Simulation summary

clausthalite (PbSe), K_Pb defect by DD-RSH-CAM + a hydrogenic model with r²SCAN's band mass (remark: spin-orbit coupling matters here, and is left out; this method missed its lab check) -> acceptor ionization energy (0/-1) 0.00 eV, (0/-1) thermodynamic transition level below the conduction band edge 0.54 eV
beta-Ga2O3 in C2/m, Ca on Ga's site, on the 4i site with 6 O neighbours at a mean 2.00 Å by HSE06 (remark: the host's gap may be too narrow; not checked against measurements) -> (+1/-1) thermodynamic transition level above the valence band edge 0.89 eV, (+1/-1) thermodynamic transition level below the conduction band edge 3.31 eV